DFT results

Formula & Space group & System & Theory & Remark & Result & measured \\
\hline
Fe4Co3PtNi2 & P4mm & (110) surface, 6.0 Å film & DFT (PBEsol) & - & net magnetic moment μ 1.8 μB per atom & - \\
SbTeCl & P3m1 & atomically thin sheet, 2 ML & HSE06+D3(BJ) & doubtful & electron affinity (EA) 6.2 eV & - \\
Tl5In3C6 & Pm & - & DFT (r2SCAN) & - & E_f 1.3 eV/atom & - \\
Cs2IrFCl5 (100) & I4mm & film 14.2 angstroms in thickness & DFT (r2SCAN) & - & maximum local spin moment 0.567 μB & - \\
Ta4Cr3 & P6/mmm & neutral vacant chromium site (VCr), Cr-rich environment, 28 atoms per supercell & WC & doubtful: it includes the strain energy of another functional's geometry & formation energy 3.7 eV & - \\
CuSbSnS4 & Imma & substitutional titanium on the tin site (TiSn), substituted fraction x = 1/4 & DFT (LDA) & - & electronic DOS in a window of about ±0.4 eV centered on the Fermi energy 0.262 states/eV per atom & - \\
MgYSn2 & P4/mmm & substitutional lithium on the magnesium site (LiMg), substituted fraction x = 1/8 & HISS & - & electronic DOS in a window of about ±0.4 eV centered on the Fermi energy 0.403 states/eV per atom & - \\
VAl5 & - & (10-10) thin film, thickness ≈ 13 Å, indexed as {11-20} in the underlying hexagonal cell, Ga substituted for the outermost Al & DFT (r2SCAN) & doubtful & calculated bandgap energy 0.0 eV & - \\
Pt6Cu5Al (010) & Cmmm & film 17.6 angstroms in thickness & DFT (PBEsol) & - & E_surf 2.1 J m⁻² & - \\
Mn2Al & Fmmm & - & SOGGA & - & calculated bandgap energy 0.0 eV & - \\
Ru (ruthenium metal) & R-3m & (0001) facet, film 4.3 angstroms in thickness & optB86b-vdW & - & work function Φ 5.2 eV & Ru (P63/mmc): work function 5.52 eV (single crystal, (0001) face, photoemission) \\
Ni3Si (trinickel silicide) & I4/mmm & (100) facet, film 5.2 angstroms in thickness & TASK & - & work function Φ 4.5 eV & - \\
ordered Ba0.25Sr0.75CaSn & Pm & - & DFT (PBEsol) & - & cell volume per atom 35 Å3/atom & - \\
Ba2CN2I2 & C2/m & - & DFT (PBEsol) & - & cell volume per atom 29 Å3/atom & - \\
Au2AgSn4 & R-3m & Ga substituting for Sn (4-fold site), 6.25% Ga & DFT (r2SCAN) & - & lattice parameter along the a axis 4.528 Å; c-axis length 28.05 Å; average nearest-neighbor distance at the 4-coordinate dopant site 2.685 Å; change in cell volume per atom -1.362 % & - \\
ZrAuCu3Ni & R3m & - & SevenNet-0 (machine-learned potential) & - & E_f -0.3 eV/atom & - \\
MoCoNi2Si5 & Imm2 & (010) surface, 3.8 Å film & DFT (r2SCAN) & - & E_surf 1.8 J m⁻² & - \\
ordered Mg0.4Cd0.6S (010) & Imm2 & film 10.2 angstroms in thickness & DFT (LDA) & - & ionisation energy 5.8 eV & - \\
Sb2OS2 (antimony oxysulfide) & Cmc2_1 & (110) facet, film 3.7 angstroms in thickness & HSEsol & - & ionisation energy 6.2 eV & - \\
AlB2P2As & I-4m2 & (100) surface, 8.6 Å film & MVS & - & work function Φ 5.0 eV & - \\
Co2ZrSi2 & I4/mmm & substitutional cadmium on the silicon site (CdSi), substituted fraction x = 1/10 & DFT (PBEsol) & - & electronic DOS in a window of about ±0.4 eV centered on the Fermi energy 0.612 states/eV per atom & - \\
Co2PtNi8 & C2/m & - & SevenNet-l3i5 (machine-learned potential) & without LO-TO splitting & highest Γ-point phonon frequency 279 1/cm & - \\
BiSb3Se6 & P21/m & - & DFT (r2SCAN) & - & calculated minimum direct band gap 0.836 eV & - \\
ordered Cd0.5Zn0.5O & Cmmm & neutral vacant oxygen site (VO) (next to 2 Cd and 2 Zn), pure-element reservoirs, 32-atom supercell & DFT (LDA) & doubtful: it includes the strain energy of another functional's geometry & formation energy 3.3 eV & - \\
CrIrNi & - & (010) thin film, ca. 8 Å thick, in the ordered crystal's own setting, outermost Cr sites occupied by V & DFT (PBEsol) & - & mean distance to the closest neighbouring atom 2.466 Å; height difference Δz between the highest and lowest atoms 6.224 Å; separation between a replacement atom and the closest atom in the rest of the thin film 2.483 Å & - \\
Ta5NbC3 & P3m1 & substitutional molybdenum on the tantalum site (MoTa) (site 4 of 5), substituted fraction x = 1/20 & r2SCAN+SOC & doubtful: it includes the strain energy of another functional's geometry & substitution energy 1.0 eV & - \\
IrRh3 & I4/mmm & - & hybrid DFT (HSE06) & - & electronic DOS in a window of about ±0.4 eV centered on the Fermi energy 0.859 states/eV per atom & - \\
Pt2Ni3Cu5 & P-6m2 & substitutional gold on the nickel site (AuNi) (site 2 of 2), 11.1% Au substitution & DFT (PBEsol) & doubtful & spin polarization near the Fermi level -8.61 %; net spin magnetic moment per cell 0.746 μB; maximum local spin moment 0.158 μB & - \\
β-nickel(II) oxalate & - & neutral vacant carbon site (VC), 28-site supercell & hybrid DFT (HSE06) & not the ground state & calculated largest energy gap near the Fermi level 4.093 eV; calculated E_gap (HOMO-LUMO) 4.093 eV; net spin magnetic moment per cell 8 μB; maximum local spin moment 1.762 μB & - \\
Y2GaSi2 (100) & Immm & film 8.0 angstroms in thickness & SCAN+rVV10 & doubtful: it includes the strain energy of another functional's geometry & E_surf 1.5 J m⁻² & - \\
InSb3S6 & P2_1/m & atomically thin sheet, 1-layer & r2SCAN+D3(BJ) & doubtful: it includes the strain energy of another functional's geometry & E_f -0.3 eV/atom & - \\
Zr2HfTaC2N2 & C2/m & - & PET-MAD-S 1.6 (machine-learned potential) & - & cell volume per atom 12 Å3/atom & - \\